Computed values

According to SCAN, SnZnO2 (P4mm) has a computed direct gap Eg,dir of 2.030 eV.
At the HSE06@PBE level, MgO₄Se (Cmcm) (+1.5% biaxial strain in the (001) plane) shows a computed direct gap Eg,dir of 4.920 eV.
According to DFT-PBEsol, ordered Si₀.₅Ge₀.₅ (P-3m1) (-4.5% uniaxial strain along [0001]) (remark: doubtful: the gap is so narrow that the bands may be crossed or inverted) has a computed direct gap Eg,dir of 0.186 eV.
According to B3LYP, ordered Ge₀.₅Si₀.₅O₂ (Cmmm) has a computed direct gap Eg,dir of 5.379 eV.
According to DFT-PBE, ordered Cd₀.₅Zn₀.₅F₂ (I4₁/a) (on the lattice of CaZnF4) has a computed direct gap Eg,dir of 3.351 eV.
According to DFT-HSE06, LaYAl2O6 (R32) has a computed direct gap Eg,dir of 6.327 eV.
At the DFT-PBE level, ScZnAlO4 (R3m) shows a computed direct gap Eg,dir of 3.303 eV.
According to GW (G0W0 from PBE), ScAs (F-43m) has a computed direct gap Eg,dir of 2.415 eV.
In the lab, Si (diamond, Fd-3m) at ambient pressure shows a smallest direct gap of 3.4 eV (approximate). According to DFT-r2SCAN, diamond cubic Si (Fd-3m) (at 3 GPa) has a computed direct gap Eg,dir of 2.754 eV.
According to HSE06@PBE, Br₃I₃K₂Se (R3m) has a computed direct gap Eg,dir of 1.948 eV.
At the PBEsol0 level, O₄Rb₄Sn (P-1) (+2% uniaxial strain along [100]) shows a computed direct gap Eg,dir of 4.374 eV.
At the DFT-PBEsol level, Tl2TeCl6 (Fm-3m) (-0.75% biaxial strain in the (001) plane) shows a computed direct gap Eg,dir of 2.446 eV.